Computed values

We ran DFT-r2SCAN on an O atom (bonded to 1 In, 1 Ga and 2 Zn; 2.83 Å from the defect) at an O vacancy holding two H (charge +2; as one H on metal and a hydroxyl; the missing O was bonded to 3 In and 1 Zn; nearest metals In at 2.0 Å, In at 2.3 Å, In at 2.4 Å, Zn at 2.4 Å and Zn at 3.0 Å) in amorphous InGaZnO4 (remark: such values missed their lab check; a learned potential made the glass) and found that its ¹⁷O QCC (C_Q) is 4.09 MHz and its EFG tensor asymmetry is 0.29.